## face-centred cubic copper (100) with 7.8 × 10¹⁸ aluminum atoms per m², deposited randomly and annealed, mean of 2 samples, 102 Å² surface cell
r²SCAN results
remark: the added atoms have clustered
mean Cu–Al bond distance across the interface between added atoms and substrate: 2.55 Å